| Formula | Space group | System | Method | Remark | net spin magnetic moment per cell [μB] | Largest on-site spin moment [μB] |
|---|---|---|---|---|---|---|
| GeN4SiZn2 | Pc, #7 | point defect Vac_N⁰ (site 2 of 4), supercell size: 32 atoms | revPBE+D3 | - | 1 | 0.303 |
| P2Sr2Zn | C2/c, #15 | point defect Si_P, 1-in-12 replacement | DFT (PBE) | - | 0.947 | 0.149 |
| 4H-SiC | P63mc | neutral C interstitial, 32-atom cell | LAK | doubtful: the moment doesn't fit the electron count, so bands are partly filled on this k-mesh | 1.062 | 0.291 |
| GaInPSb | P3m1, #156 | point defect Sn_Ga (next to 4 P), Sn doping level: 25% | HSE06 hybrid DFT | doubtful | 0.393 | 0.112 |